1. orthorhombic zinc silicon nitride, Ni substitutional on Zn (NiZn), substituted fraction x = 1/8: r2SCAN meta-GGA net spin moment of the cell 2 μB, largest spin moment on one atom 1.555 μB
2. zinc orthosilicate-II, vanadium substitutional on Si, substituted fraction x = 1/4: DFT (PBEsol) calculated widest gap near the Fermi level 2.846 eV, calculated gap between filled and empty levels 0.000 eV [experiment: undoped Zn2SiO4 (willemite, R-3): band gap = 5.4 eV]
3. hexagonal delafossite ScCuO2, vanadium substitutional on Cu, dopant: V, 12.5%: HSE06 hybrid DFT (remark: doubtful) calculated widest gap near the Fermi level 0.929 eV [experiment: undoped ScCuO2 (phase not stated): optical gap = 3.3 eV]
4. scheelite-type barium molybdate(VI) [I41/a], Sr substitutional on Ba (SrBa), dopant: Sr, 25%: r2SCAN meta-GGA calculated widest gap near the Fermi level 4.411 eV, calculated gap between filled and empty levels 4.411 eV [experiment: undoped BaMoO4 (scheelite, I41/a): optical gap = 4.5 eV (powder, ball-milled 5 h at 500 rpm, crystallite size 24 nm, UV-Vis absorption)]